DFT results

With B3LYP-D4/C-PCM, we obtain for the TaO(OH)2-NHTaO(OH)2 + HF reaction in water (Ta–N cleavage, cluster model of an oxidized Ta nitride surface) (3 further explicit waters, etchant at 1 mol/L, a path on which the metal first binds the new group) (remark: this method missed its lab check; the metal has fewer neighbors than in many solids, so may react far more easily than its film; the metal may hold too few waters; ωB97M-V's barriers on metals are below measured ones; forms with a further bridge, which can be much lower, were left out) a Gibbs energy rise at 25 °C (between the two points that set ωB97M-V's barrier) of 42.9 kJ/mol.
With B3LYP-D4/C-PCM, we obtain for the aqueous cleavage of the Ge-O bond of GeH(GeH3)2-OH (a cluster model of germanium) by water (3 further explicit waters, in pure water, associative path) (remark: this method missed its lab check) a Gibbs energy rise at 25 °C (between the two points that set ωB97M-V's barrier) of 92.4 kJ/mol.
With B3LYP-D4/C-PCM, we obtain for the aqueous oxidation of the Si-H bond of SiH(CH3)2-H (a cluster model of hydrogen-rich SiC or SiCO) by HO2⁻ (3 further explicit waters, etchant at 1 mol/L, one-step oxidation) (remark: this method missed its lab check) a Gibbs energy rise at 25 °C (between the two points that set ωB97M-V's barrier) of 92.6 kJ/mol.
Calculations on H2O2/F⁻ oxidation of the Ge-Ge bond in Ge(OH)3-GeH3, a cluster model of germanium, in water (3 further explicit waters, etchant at 1 mol/L, its parts already together, multistep oxidation) with B3LYP-D4/C-PCM (remark: this method missed its lab check; ωB97M-V's barriers for Ge and SiGe are far above those from measured etch rates) yield a Gibbs energy rise at 25 °C (between the two points that set ωB97M-V's barrier) of 99.4 kJ/mol.